Within PBEsol, Ge on the O site (site 2 of 2) in paramelaconite (Cu4O3) (8.33% Ge substitution) (remark: doubtful: the cells may be in different spin or electronic states, so their differences needn't come from the stated change) is found to have an electronic DOS in a window of about ±0.4 eV centered on the Fermi energy of 0.419 states/eV per atom, a spin polarization near E_F of 1.87 %, a total spin moment m_s of the cell of 0.841 μB and a maximum local spin moment of 0.262 μB.

Within WC, Pd on the Ag site in Sc4AgCu2Ga [R-3m] (1 out of 4) (remark: doubtful: it includes the strain energy of another functional's geometry) is found to have a ΔE_sub of -1.4 eV.

RbCuFCl2 [I4/mcm] was studied in r²SCAN, where its electronic DOS in a window of about ±0.2 eV centered on the Fermi energy equals 0.207 states/eV per atom.

Ga4Al2P5As [P3m1] was studied in LDA, where its theoretical max. energy gap near E_F equals 1.171 eV and its theoretical energy gap between occupied and unoccupied states equals 1.171 eV.

Sn substituting for Ge (site 2 of 3) in LaYRh2Ge4 [C2/m] (1 in 16) was studied in r²SCAN+SOC (remark: doubtful: it includes the strain energy of another functional's geometry), where its ΔE_sub equals 0.4 eV.

Within r²SCAN+D3(BJ)+SOC, the (100) surface plane of Zr4RhGa [I422] (16.6-Å-thick slab) is found to have an electron work function of 3.3 eV.

Within MVS, the (100) surface plane of YPd2Ga [Pnma] (10.9-Å-thick slab) is found to have an electron work function of 4.3 eV.

Se substituting for S in K2Cd2STe2 [C2/m] (1 in 4) was studied in r²SCAN, where its ΔE_sub equals 0.2 eV.

A neutral Ti-on-W antisite defect in TiNbWAl [F-43m] (32-atom supercell, referenced to the pure elements) was studied in TPSS (remark: doubtful: it includes the strain energy of another functional's geometry), where its formation enthalpy equals 0.3 eV.

A neutral C-site vacancy in Y6C2N [C2/m] (36-atom supercell, referenced to the pure elements) was studied in r²SCAN+SOC (remark: doubtful: it includes the strain energy of another functional's geometry), where its formation enthalpy equals 2.0 eV.

Within PBEsol, Y3AgZn2 [P4/mmm] is found to have a minimum optical phonon frequency ω_min at the Γ point (imaginary modes negative) of 75.70 cm^-1.

Within LDA, CaBiO2I [I4mm] is found to have a theoretical smallest valence-to-conduction band gap at the same k-point of 2.219 eV.

The (110) surface of IrCoPtAl [P4mm] (7.8 Å film) was studied in HISS, where its electronic DOS in a window of about ±0.2 eV centered on the Fermi energy equals 0.304 states/eV per atom, its spin polarization near E_F equals -24.59 % and its maximum local spin moment equals 2.461 μB.

Sb3TeSe [P2/m] was studied in r²SCAN, where its enthalpy of formation equals -0.1 eV/atom.

Within r²SCAN, a neutral Sb-site vacancy (next to 1 Al, 1 Ga and 2 In) in InGaAlSb3 [Cm] (36-atom supercell, referenced to the pure elements) (remark: doubtful) is found to have a formation enthalpy of 2.7 eV.

Within r²SCAN, the (110) surface plane of FeF2 [C2/m] (6.5-Å-thick slab) (remark: not the ground state) is found to have a net magnetic moment μ of 1.3 μB per atom.

A neutral Se-on-Te antisite defect in LaAgSeTe [P21/c] (32-atom supercell, referenced to the pure elements) was studied in r²SCAN-L (remark: doubtful: it includes the strain energy of another functional's geometry), where its formation enthalpy equals -0.3 eV.

Within vdW-DF, the (110) surface plane of VNbO4 [C2/m] (11.0-Å-thick slab) is found to have a valence band maximum below the vacuum level of 4.5 eV.

Fe on the Co site (site 3 of 4) in Ta2MoCo9 [P4/mmm] (1 out of 36) was studied in r²SCAN, where its ΔE_sub equals 0.6 eV.

Within r²SCAN, the (100) surface of YPt2Si [Pnma] (7.3 Å film) is found to have a surface formation energy of 1.9 J/m².

V substituting for Ti in Ti6Ir7Al16 [Fm-3m] (1 in 6) was studied in r²SCAN+SOC, where its electronic DOS in a window of about ±0.4 eV centered on the Fermi energy equals 0.411 states/eV per atom.

Within HSE06, AuAgIn4 [P4/mmm] is found to have an electronic DOS in a window of about ±0.2 eV centered on the Fermi energy of 0.313 states/eV per atom.

A neutral In-site vacancy (next to 2 Ge and 4 S) in In4GeS3 [I4/mmm] (32-atom simulation cell) was studied in r²SCAN, where its electronic DOS in a window of about ±0.4 eV centered on the Fermi energy equals 0.209 states/eV per atom.

The (010) surface plane of La3Ni3Ge2 [Cmcm] (10.3-Å-thick slab) was studied in HISS (remark: doubtful: it includes the strain energy of another functional's geometry), where its surface formation energy equals 0.9 J/m².